Computed values

At the r²SCAN+D3(BJ) level, 1T-HfS2 [P-3m1] (uniaxial [1-100] strain of +3%) shows a unit-cell parameter a of 3.697 angstrom, a unit-cell edge length c of 5.830 angstrom, a crystal density of 5.941 g/cc, a mean nearest-neighbour distance of 2.535 angstrom, a shortest S–neighbor distance in the first coordination shell of 2.535 angstrom and a distance from sulfur to the furthest atom in its first coordination sphere of 2.563 angstrom. When unstrained HfS2 (P-3m1) is measured, the density is 6.03 g/cm³. When unstrained HfS2 (octahedral coordination, P-3m1) is measured, a = 3.635, c = 5.837 Å.
According to r²SCAN+D3(BJ), Zr2HfS5Se [P3m1] has a unit-cell parameter a of 3.676 angstrom, a unit-cell edge length c of 17.74 angstrom, a crystal density of 4.801 g/cc and a mean nearest-neighbour distance of 2.569 angstrom.
At the DFT (r2SCAN) level, Bi2Sc6SbS3 [C2/m] (uniaxial [010] strain of +1.6%) shows a unit-cell parameter a of 6.732 angstrom, a cell length b of 11.88 angstrom, a unit-cell edge length c of 6.955 angstrom, a crystal density of 5.724 g/cc, a mean nearest-neighbour distance of 2.720 angstrom and a shortest Sb–neighbor distance in the first coordination shell of 2.909 angstrom.
At the r²SCAN+rVV10 level, PbSrBr4 [P2/m] shows a unit-cell parameter a of 6.193 angstrom, a cell length b of 4.473 angstrom, a unit-cell edge length c of 7.765 angstrom, a crystal density of 4.743 g/cc, a mean nearest-neighbour distance of 3.042 angstrom and an average distance from Pb to its 6 nearest neighbors of 3.043 angstrom.